DFT (r2SCAN) run on CrFeCoRu in I-4m2, 1 + 1 superlattice (remark: doubtful) finished: ΔHf = 0.11 eV atom⁻¹
WC run on Ca2Ni3CuSi2 in P3m1 (remark: doubtful: it includes the strain energy of another functional's geometry) finished: ΔHf = -0.51 eV atom⁻¹
BLYP run on MoTeSeF in P2/m, 1 + 1 superlattice (remark: doubtful: it includes the strain energy of another functional's geometry) finished: ΔHf = -0.65 eV atom⁻¹
DFT (r2SCAN) run on tetragonal MgCaRb2Sb2 in P-4m2 finished: ΔHf = -0.86 eV atom⁻¹
DFT-PBEsol run on monoclinic Ni2Ti2SiGe in P2_1/m, (2+2) SL finished: ΔHf = -0.84 eV atom⁻¹
BEEF-vdW run on HfTiO in P2/c, 2 + 2 superlattice finished: ΔHf = -1.73 eV atom⁻¹
SevenNet-l3i5 (machine-learned potential) run on Pd2AgAl in P4/mmm finished: ΔHf = -0.66 eV atom⁻¹
DFT-PBEsol run on tetragonal SnAlAg2Co4 in P4/mmm, (1+1) SL finished: ΔHf = 0.12 eV atom⁻¹
DFT (r2SCAN) run on tetragonal Pt2Rh in I4/mmm finished: ΔHf = -0.01 eV atom⁻¹
DFT (r2SCAN) run on rock-salt SrO finished: ΔHf = -3.01 eV atom⁻¹ [measured: formation enthalpy -141 kcal/mol, or -3.06 eV/atom (rock salt)]
RPA@PBEsol run on CdI2-type HfTe2 (remark: doubtful: it includes the strain energy of another functional's geometry) finished: ΔHf = -0.90 eV atom⁻¹
PET-MAD-S 1.6 (machine-learned potential) run on orthorhombic Pt3Pd3Ta2Mg4 in Pmma, (2+2) SL finished: ΔHf = -0.69 eV atom⁻¹
SCAN run on orthorhombic Mo2SiGe3 in Amm2 (remark: doubtful: it includes the strain energy of another functional's geometry) finished: ΔHf = -0.26 eV atom⁻¹
PET-OMat-S (machine-learned potential) run on orthorhombic GaPd2Sr2 in Fdd2 finished: ΔHf = -0.68 eV atom⁻¹
DFT-PBEsol run on V2SiGeO4 in R-3m, 2 + 2 superlattice (remark: doubtful: it relaxed to a cell whose proportions differ from the given one's by over 8%) finished: ΔHf = -1.77 eV atom⁻¹
RPA@r2SCAN run on rhombohedral InAgS2 in R-3m (remark: doubtful: it includes the strain energy of another functional's geometry) finished: ΔHf = -0.58 eV atom⁻¹
DFT-PBEsol run on triclinic Mo2MnMgO8 in P-1, (2+2) SL (remark: not the ground state) finished: ΔHf = -2.15 eV atom⁻¹
DFT-PBEsol run on orthorhombic Mo2NbZrSi2 in Pmn2_1 finished: ΔHf = -0.66 eV atom⁻¹
DFT (r2SCAN) run on monoclinic Ga4AsPSb2 in C2/m, (1+1) SL (remark: doubtful: it includes the strain energy of another functional's geometry) finished: ΔHf = 0.01 eV atom⁻¹
MACE-MPA-0 (machine-learned potential) run on monoclinic MgGaZn2 in C2/m finished: ΔHf = -0.04 eV atom⁻¹
LAK run on tetragonal Ti2CO in P4/mmm (remark: doubtful: it includes the strain energy of another functional's geometry) finished: ΔHf = -1.80 eV atom⁻¹
DFT (r2SCAN) run on TaV5 in P-3m1 finished: ΔHf = 0.04 eV atom⁻¹
DFT-PBEsol run on monoclinic Ga2Al2WCrTi4 in P2/m, (2+2) SL finished: ΔHf = -0.22 eV atom⁻¹
hybrid DFT (HSE06) run on Sc4Cu2ZnAl in R-3m finished: ΔHf = -0.36 eV atom⁻¹